DFT results

Ga7RhLa2 in #115 was studied in r2SCAN meta-GGA, where its absorption of a small sphere in water (400 to 700 nm) equals 13 μm²/μm³ and its absorption of a small sphere in water (700 to 1350 nm) equals 3.8 μm²/μm³.